GGA-PBE gives 3C-SiC [F-43m] a ΔH_mix from the Fd-3m end members Si and C of -271.6 meV per atom.
GGA-PBEsol gives tetragonal SiC3 [P-4m2] (remark: doubtful: the cell and its end members may not have kept one structure) a ΔH_mix from the Fd-3m end members Si and C of 424.0 meV per atom.